Calculated properties

Task: estimate the r2SCAN result for NiCe₃Ge₂ [Pnma].
Answer: Ni atomic magnetic moment μ(Ni) -0.17 μB